Computed values

CaHgAsCl (space group R-3m) by r²SCAN+D3(BJ) (remark: doubtful: the gap is so narrow that the bands may be inverted) -> hole effective mass (harmonic mean over directions) 0.222 m_e